crystal & symmetry & functional & result \\
\hline
GaPr2Pt6 & P63/mmc, no. 194 & r²SCAN & density 14.14 g/cm³; energy above competing phases 112 meV/atom; states at Fermi level 0.34 per eV per atom \\
K2BeC6H3 & P-3c1, no. 165 & r2SCAN+rVV10 & density 1.77 g/cm³; energy above competing phases 158 meV/atom; cohesive energy 4.96 eV/atom; states at Fermi level 0.22 per eV per atom \\